Calculated properties

Compound	Symmetry	System	Theory	Result
AlWTaTi	No. 216	-	r2SCAN+SOC	E_form -0.2 eV/atom
Zn5Ir6Ge (010) surface	No. 65	19.1-Å-thick slab	PBEsol	surface energy per unit area 2.1 J/m^2